{"compound": "In-doped wurtzite AlN with In on 33.3% of cation sites", "system": "zero stress, single Al32In16N48 SQS, monodomain state", "method": "r²SCAN+rVV10", "remark": "not checked against measurements", "stiffness coefficient C11 [GPa]": 328, "stiffness coefficient C12 [GPa]": 130, "stiffness coefficient C13 [GPa]": 105, "stiffness coefficient C33 [GPa]": 333, "stiffness coefficient C44 [GPa]": 89}
{"compound": "hexagonal CaCdGe", "space_group": "P-62m, #189", "system": "r²SCAN geometry", "method": "HSE", "remark": "its Fermi surface is small, so slight doping could change this greatly; this method found a gap on its coarse mesh, which may be false", "Sharvin conductance per unit area through the (0001) plane [×10¹⁵ S/m²]": 0.0222, "Sharvin conductance per unit area through the (10-10) plane [×10¹⁵ S/m²]": 0.0156, "Sharvin conductance per unit area through the (11-20) plane [×10¹⁵ S/m²]": 0.0155, "Sharvin conductance per unit area through the (10-11) plane [×10¹⁵ S/m²]": 0.0206}
{"compound": "elementary step CH3C(C)OH* + * → CH3C(C)O* + H* on Ru(0001)", "method": "optB88-vdW//rev-vdW-DF2", "remark": "the same calculation in rev-vdW-DF2 missed its lab check", "activation barrier relative to the adsorbed reactant [eV]": 0.62}
{"compound": "amorphous SiO2 surface bearing 4.1 OH groups per nm²", "system": "reaction O-[C4H12NSi]* + MoO2Cl2 → O-MoOCl2(O[C4H12NSi])* at a full inhibitor layer of bis(dimethylamino)dimethylsilane (bound by SiMe2(NMe2)2 + H* → SiC4H12N* + C2H7N; 2.1 per nm²), less one molecule per cell,, surface cell area 1.45 nm²", "method": "r²SCAN+rVV10", "remark": "not checked against measurements; from a constrained structure, not a true saddle; one patch of a glass that a learned potential made; the reference layer relaxed to a lower form; the slab has a lower form", "transition-state level, with the zero of energy at the separated reactants [eV]": 0.83, "activation barrier from the adsorbed state [eV]": 1.53}
{"compound": "Si–N bond-breaking reaction between HF2⁻ and SiF2-NH in the Si3N4 model ring SiF2NH(SiH2NH)2 under aqueous conditions", "system": "with 3 extra explicit water molecules and 1 M etchant, via an associative route", "method": "r²SCAN-D4/SMD//B3LYP-D4", "remark": "this method missed its lab check; ωB97M-V's Si-N barriers are far below those from measured etch rates", "effective activation Gibbs energy at 25 °C (maximum rise above the lowest preceding minimum, reactants included) [kJ/mol]": 54.5, "base-10 logarithm of the per-bond Eyring rate in s⁻¹ at 25 °C and an etchant concentration of 1 mol L⁻¹": 3.2}
{"compound": "SF4 adsorbed on silicon (100)-(2×1) terminated with one Cl per dimer atom", "system": "coverage 0.85 per nm², reacted: split into SF2 (unbound) and 2 × F (on Si), 2 S-F bonds opened", "method": "rev-vdW-DF2//r²SCAN+rVV10", "remark": "not checked against measurements; other products may be lower", "adsorption energy with surface reaction, referenced to the gas-phase molecule (exothermic negative) [eV]": -2.35}
{"compound": "SiBrCl3* → SiCl3* + Br* on Si-terminated TiSi(210) (b < c < a)", "method": "harmonic transition-state theory on optB88-vdW//rev-vdW-DF2", "remark": "the same calculation in rev-vdW-DF2 missed its lab check on barriers", "log10 of the forward rate constant in s⁻¹ at 200 °C": 9.4, "log10 of the forward rate constant in s⁻¹ at 300 °C": 9.9, "log10 of the forward rate constant in s⁻¹ at 400 °C": 10.3, "log10 kb (s⁻¹ per site, unit coverages) at 300 °C": -5.7, "log10 γ at 300 °C, γ = reaction probability per gas-surface collision": -0.5}
{"compound": "the reaction Al(C2H5)2(Cp)* → Al(C2H5)2* + (Cp)* on Al/Rh-terminated RhAl(110)", "method": "harmonic transition-state theory on RPBE//rev-vdW-DF2", "log10 of the forward rate constant in s⁻¹ at 200 °C": 8.9, "log10 of the forward rate constant in s⁻¹ at 300 °C": 9.9, "log10 of the forward rate constant in s⁻¹ at 400 °C": 10.6, "log10 kb (s⁻¹ per site, unit coverages) at 300 °C": 6.4, "log10 γ at 300 °C, γ = reaction probability per gas-surface collision": -7.0}
{"compound": "4-monolayer WS2 film in the AbA/BcB/CaC/AbA configuration", "system": "stacking written from the bottom layer up, anion sites capitalized, field-effect doping with two symmetric gates, 300 K electronic temperature, no relaxation upon doping", "method": "r²SCAN+rVV10", "remark": "not checked against measurements", "share of the conduction electrons in layer 1 from the bottom at n2D = 0.3×10¹³ cm⁻²": 0.44, "share of the conduction electrons in layer 2 from the bottom at n2D = 0.3×10¹³ cm⁻²": 0.32, "share of the conduction electrons in layer 3 from the bottom at n2D = 0.3×10¹³ cm⁻²": 0.18, "share of the conduction electrons in layer 4 from the bottom at n2D = 0.3×10¹³ cm⁻²": 0.05, "share of the conduction electrons in layer 1 from the bottom at n2D = 1×10¹³ cm⁻²": 0.40, "share of the conduction electrons in layer 2 from the bottom at n2D = 1×10¹³ cm⁻²": 0.29}
{"compound": "a regular Si atom (as a self-trapping site) near the interface of monoclinic HfO2(001) on amorphous SiO2", "system": "0.6 Å into the amorphous SiO2 from interface 1, at a site bonded to 4 O, Fermi level at the VBM of monoclinic HfO2", "method": "HSE", "remark": "one site in one model; the carrier is trapped on other atoms nearby; not checked against measurements", "energy to form charge state +2 from the neutral as-built site [eV]": -2.28, "energy to form charge state +1 from the neutral as-built site [eV]": -0.96, "energy to form charge state -1 from the neutral as-built site [eV]": 5.68}
{"compound": "w-aluminum nitride", "system": "oxygen at an interstitial site, zero net charge", "method": "GGA-PBEsol", "on-site force constant of O along the softest direction [eV/Å²]": 3.0, "on-site IFC of O (intermediate axis) [eV/Å²]": 17.9, "largest eigenvalue of the on-site force-constant matrix of O [eV/Å²]": 42.6}
{"compound": "CHC adsorbed on Ni-terminated δ-Ni2Si(100) (axes b < a < c)", "method": "rev-vdW-DF2", "remark": "this method missed its lab check", "E_f (vs. CH4(g), H2(g)) [eV]": 3.24}
{"compound": "isolated neutral Mg–Mn atom pair", "system": "most stable electronic state found, E = 0 for the dissociated atoms", "method": "scalar-relativistic Hartree-Fock", "remark": "not checked against measurements", "interatomic potential energy U(r) at r = 0.45 Å [eV]": 847.3, "interatomic potential energy U(r) at r = 0.5 Å [eV]": 622.2, "interatomic potential energy U(r) at r = 0.6 Å [eV]": 365.1, "interatomic potential energy U(r) at r = 0.7 Å [eV]": 233.3, "interatomic potential energy U(r) at r = 0.8 Å [eV]": 154.2, "interatomic potential energy U(r) at r = 0.9 Å [eV]": 101.9}
{"compound": "clean TiN(100)", "system": "reaction [C2H5S]* + Ru(tmm)(CO)3 → [C2H5S]Ru(tmm)(CO)2* + CO (Ru(tmm)(CO)3 = tricarbonyl(trimethylenemethane)ruthenium) at a full inhibitor layer of ethanethiol (bound by EtSH → C2H5S* + ½ H2; 5.0 per nm²), less one molecule per cell,, surface cell area 1.78 nm²", "method": "rev-vdW-DF2//r²SCAN+rVV10", "remark": "not checked against measurements; an unconfirmed saddle", "transition-state level, with the zero of energy at the separated reactants [eV]": 0.74, "activation barrier from the adsorbed state [eV]": 1.58}
{"compound": "reaction Pt(cod)* → Pt* + cod* on Si-terminated PtSi(011) (axes b < a < c)", "system": "cod: 1,5-cyclooctadiene", "method": "harmonic transition-state theory on rev-vdW-DF2", "remark": "this method missed its lab check on barriers; the saddle has no imaginary mode on a rigid slab", "log10 of the forward rate constant in s⁻¹ at 200 °C": -5.0, "log10 of the forward rate constant in s⁻¹ at 300 °C": -1.9, "log10 of the forward rate constant in s⁻¹ at 400 °C": 0.2, "log10 kb (s⁻¹ per site, unit coverages) at 300 °C": 2.6}
{"compound": "tetragonal YRh2Si2", "space_group": "I4/mmm, #139", "system": "J ⟂ [010] within the (101) surface plane, single crystal, Fuchs-Sondheimer-type diffuse surfaces with p = 0", "method": "r²SCAN + a Boltzmann size-effect model", "remark": "not checked against measurements; its bulk resistivity comes from a calculation that missed its lab check", "thin-film resistivity at 295 K and 5 nm thickness [μΩ-cm]": 24.3, "thin-film resistivity at 295 K and 10 nm thickness [μΩ-cm]": 19.3, "thin-film resistivity at 295 K and 20 nm thickness [μΩ-cm]": 16.5}
{"compound": "polar orthorhombic (Pca21) ZrO2 with La on 6.25% of the cation sites, Ge on 3.12% of the cation sites and compensating vacancies on 1.56% of the O sites", "system": "stress-free, one quasi-random Zr29La2GeO63 cell", "method": "GGA-PBEsol", "remark": "not checked against measurements", "a-axis length [angstrom]": 5.266, "lattice constant b [angstrom]": 5.093, "unit-cell dimension along the c axis [angstrom]": 5.122}
{"compound": "amorphous In-Ga-Zn oxide (In:Ga:Zn = 5:1:3)", "system": "In atom (with a share of the trapped electrons; neighbours O at 2.20, 2.22, 2.23 and 2.25 Å; nearest metal In at 2.91 Å; 1.82 Å from the defect) at an O vacancy holding one H (charge -1; as H on metal; the missing O was bonded to 2 In, 1 Ga and 1 Zn; nearest metals In at 1.8 Å, In at 1.9 Å, In at 2.7 Å, In at 3.3 Å and Ga at 3.6 Å)", "method": "r²SCAN", "remark": "a learned potential made the glass; it may ionize in a larger cell; metals trap two of the electrons, and in HSE06 such forms are almost never as stable as charge +1", "gain ΔNs in sphere-integrated s-state occupation, referenced to the same atom in the defect-free system": 0.11}
{"compound": "gas-phase dissociative electron attachment e⁻ + InBr3(SMe2) → InBr3⁻ + Me2S", "method": "ωB97M-V//ωB97X-D3(BJ)", "remark": "not checked against measurements", "thermochemical threshold at 0 K [eV]": -1.34}
{"compound": "amorphous InGaZnO4 with 6.9 OH per nm²", "system": "reaction HfCl4 → HfCl3* + Cl*, 1.16 nm² cell", "method": "rev-vdW-DF2//r²SCAN+rVV10", "remark": "r2SCAN+rVV10 missed its lab check on barriers; a lower path may exist; an unconfirmed saddle; one patch of a glass that a learned potential made; other bonds change too; the slab has a lower form", "transition-state level, with the zero of energy at the separated reactants [eV]": -1.51}
{"compound": "orthorhombic Cu2GeS3 (copper germanium sulfide)", "space_group": "Imm2, #44", "system": "r2SCAN-relaxed structure, a < c < b", "method": "r²SCAN+SOC", "remark": "its Fermi surface is small, so slight doping could change this greatly; it has a gap, or nearly one, in some functional, so may be no metal", "Sharvin conductance per unit area through the (111) plane [×10¹⁵ S/m²]": 0.0144}
{"compound": "electron-impact dissociative attachment of WO2H gas forming W(O)H and O⁻", "method": "ωB97M-V//ωB97X-D3(BJ)", "remark": "not checked against measurements", "thermochemical threshold at 0 K [eV]": 5.75}
{"compound": "4H-SiC", "space_group": "P63mc", "system": "interstitial F, in its lowest form at each charge", "method": "r²SCAN", "remark": "not checked against measurements", "Ω_rel for q = -1 with EF at the valence-band maximum [Å³]": 9.0, "relaxation volume in charge state -1 with the Fermi level at the conduction band minimum [Å³]": 8.7, "dE_f/dε_∥ ((001) biaxial strain, tension positive, charge state -1, EF = E_VBM) [meV/%]": -195, "first derivative of the defect formation energy with respect to tensile strain, [100] uniaxial stress, q = -1, Fermi level pinned at the top of the valence band [meV/%]": -78}
{"compound": "CuAu-ordered Ga0.5Al0.5As", "system": "ruthenium dopant on a gallium site, atomically ordered alloy", "method": "DD-RSH-CAM", "highest stable defect charge state [e]": 1, "q_min (lowest stable charge state) [e]": -2}
{"compound": "reaction SiH3I* → SiH3* + I* on Si-terminated ZrSi2(021) (axes c < a < b)", "method": "optB88-vdW//rev-vdW-DF2", "remark": "not checked against measurements", "surface reaction energy ΔE, each adsorbate in its own cell [eV]": -1.73}
{"compound": "IrS → Ir + S (gas phase)", "method": "CCSD(T)//ωB97X-D3(BJ)", "remark": "not checked against measurements; some of this molecule's thresholds have a large triples correction; includes a large, rough spin-orbit shift", "0 K bond dissociation energy [eV]": 4.22}
{"compound": "pseudomorphic Cu on V(100)", "system": "2 monolayers", "method": "r²SCAN+rVV10", "remark": "the slab's magnetism may be an artefact", "work function Φ [eV]": 3.88, "minimum interatomic distance between the first monolayer and substrate V [angstrom]": 2.57, "Bader charge per atom in the first layer [e]": -0.45, "magnitude of the Hirshfeld spin moment per top-layer atom [Bohr magnetons]": 0.00, "top-layer d-band centroid relative to the Fermi energy [eV]": -2.53}
{"compound": "clean Ge(001)-(2×1) surface", "system": "reaction 2 P (top layer) → P2(g) + a dimer vacancy (desorption of a group V dimer) at the two atoms of one dimer (bare P and bare P), 2.56 nm² supercell", "method": "r²SCAN+rVV10", "ZPE correction to the reaction energy, with separated products as the final state [eV]": -0.09}
{"compound": "Pt(111) without adsorbates", "system": "one impact of a neutral 6.8 eV Xe atom, incidence angle 45° from the surface normal, impact parameters 1.40 and 1.12 Å to two top-layer Pt atoms, slab at 0 K, depth measured from the topmost host atom, positive inward", "method": "r²SCAN molecular dynamics", "remark": "one trajectory, not a mean", "E_kin,proj(t = 128.4 fs) [eV]": 3.43, "E_kin,proj(t = 134.2 fs) [eV]": 3.21, "E_kin,proj(t = 191.9 fs) [eV]": 3.77, "E_kin,proj(t = 246.3 fs) [eV]": 3.94, "E_kin,proj(t = 300.4 fs) [eV]": 3.89, "E_kin,proj(t = 354.9 fs) [eV]": 3.85}
{"compound": "orthorhombic ZrI2 (zirconium diiodide)", "space_group": "Pmn21, #31", "method": "rev-vdW-DF2", "energy above this structure for a polymorph in space group P21/m [eV/atom]": 0.000}
{"compound": "gas-phase reaction SiF2I2 → SiF2 + I2", "method": "RPBE//PBE0-D3(BJ)", "remark": "the same calculation in ωB97M-V missed its lab check on main-group barriers", "ΔH‡(298 K), single step [kJ/mol]": 273.8}
{"compound": "single Mo adatom on the Co_0.75Pt_0.25 top layer of Co(0001)", "method": "transition-state theory on r²SCAN+rVV10 with RPBE's prefactor", "remark": "not checked against measurements; functionals disagree on its spin; the added element's arrangement is assumed; the prefactor is assumed, and may be tenfold off", "per-path rate constant for adatom exchange with a surface atom at 25 °C [s⁻¹]": 1.1e-06, "per-path rate constant for adatom exchange with a surface atom at 100 °C [s⁻¹]": 0.0069, "per-path rate constant for adatom exchange with a surface atom at 250 °C [s⁻¹]": 150, "per-path rate constant for adatom exchange with a surface atom at 400 °C [s⁻¹]": 36000}